Calculated properties

Within PBE+U, RhFeO$_3$ (Pnma) is found to have a highest spin magnetic moment among all atomic sites of 4.190 μB.
Within DFT (LDA), lithium chromium titanate (LiCrTiO$_4$) (Imma) ((010) in-plane biaxial strain of +2.4%) is found to have a highest spin magnetic moment among all atomic sites of 2.482 μB.
KVSn$_3$O$_8$ (Cm) was studied in PBE+U, where its highest spin magnetic moment among all atomic sites equals 1.890 μB.
Within PBE+U, MnNiP$_2$O$_8$ (P2$_1$/m) is found to have a highest spin magnetic moment among all atomic sites of 3.410 μB.
Experiment gives KNiF3 (Pm-3m) an ordered moment of 2.2 μB (cubic, for Ni, 4.2 K). cubic perovskite KNiF3 (Pm-3m) was studied in PBE0 (remark: not the ground state), where its highest spin magnetic moment among all atomic sites equals 1.828 μB.
BaCoAgIn$_2$ (I4mm) was studied in DFT (PBEsol) (remark: doubtful), where its highest spin magnetic moment among all atomic sites equals 0.433 μB.
Within revPBE, Na4RuO4 (I4/m) is found to have a highest spin magnetic moment among all atomic sites of 0.957 μB.
Within DFT (PBE), V$_2$Ni$_3$C$_6$ (Cmmm) is found to have a highest spin magnetic moment among all atomic sites of 1.790 μB.
Fe$_3$AlB$_6$O$_{15}$ (R3) was studied in PBE+U, where its highest spin magnetic moment among all atomic sites equals 4.340 μB.
BaMnSbBi (I4/mmm) was studied in DFT (LDA), where its highest spin magnetic moment among all atomic sites equals 3.789 μB.
MgMnFe$_4$O$_8$ (F$\bar{4}$3m) was studied in PBE+U, where its highest spin magnetic moment among all atomic sites equals 4.470 μB.
Within LDA+U, Na$_2$MnCl$_4$ (Pbam) is found to have a highest spin magnetic moment among all atomic sites of 4.587 μB.